DFT results

NbCu₂N₂Br [P6̄m2] | PBE | DOS within ~0.2 eV of E_F: 0.710 states/eV per atom
MoWS₄, freestanding sheet, uniaxial ΔL/L_0 = +1% along the in-plane direction orthogonal to a shortest lattice vector | GFN1-xTB (tight binding) | calculated band gap: 0.00 eV
Mo₂O₃S₃ [Cmm2] | PBE+D3(BJ) | average volume per atom: 22.0 Å^3/atom
BiNbLi₂O₆ [R3̄], (0001) plane strained biaxially by +3% | PBE | elastic strain energy: 11.48 meV atom⁻¹ | average in-plane stress (σ_xx + σ_yy)/2 (tensile > 0): 5.170 GPa